Calculated properties

near-interfacial V_O in an amorphous SiO2/InGaZnO4 bilayer, both layers amorphous, 4.3 Å into the amorphous SiO2 from interface 2, at a site bonded to 2 Si; r2SCAN meta-GGA (remark: one site in one model; shallow levels aren't counted; includes a wider rearrangement of the stack); stable charge across the gap of amorphous InGaZnO4: 2 e